Crystal & Space group & Functional & Computed band-gap energy [eV] \\
\hline
Y4P4TeSe3 & Cm & BLYP & 0.0 \\